Simulation summary

1. bare Ir(111), surface Ir atom (bonded to 9 Ir, and to C and Al of the adsorbate; 0.2 Å above the adsorbate-free surface's top heavy atom) beside intact adsorbed AlMeCl2, coverage 0.98 per nm²: r2SCAN on r2SCAN+rVV10 geometries ground-state q_Bader(Ir) -0.21 e, Bader charge on Ir in the core-hole state, including the charge of the hole -0.34 e